Computed values

When a Zn atom (bonded to 4 O; 3.86 Å from the defect) at an O vacancy (charge 0; the missing O was bonded to 2 In and 1 Ga; nearest metals In at 1.0 Å, In at 2.2 Å, Ga at 2.9 Å, Ga at 3.4 Å and Zn at 3.7 Å) in amorphous InGaZnO4 quenched at 270 K/ps is calculated with HSE06 on r²SCAN geometries (remark: such values missed their lab check; a learned potential made the glass; the structure isn't a minimum in HSE06), the ⁶⁷Zn quadrupolar coupling constant C_Q is -23.6 MHz.
We ran r²SCAN on r²SCAN+rVV10 geometries on a C atom (in C4H11HfO3; bonded to 3 H and C; one of 2 alike) of the adsorbed product of the step O-Hf(OEt)3* + H2O → O-Hf(OH)(OEt)2* + EtOH (earlier: Hf(OEt)4 monomer binds at O-H and loses OEt as EtOH) on α-cristobalite SiO2(101) with 4.9 single silanols per nm² (coverage 0.61 per nm²) (remark: the product may have lower forms) and found that its Bader charge on C in the ground state is 0.04 e, its q_Bader(C) with the core hole (hole charge included) is -1.11 e and its gain in QTAIM electron population of the adsorbate due to the core hole (exaggerates the charge transfer) is 0.05.